compound & symmetry & system & functional & remark & work function Φ [eV] \\
\hline
Fe4 Mn3 & C2/m, monoclinic & (110) surface, 3.8 Å thick film & DFT-PBEsol & doubtful & 4.90 \\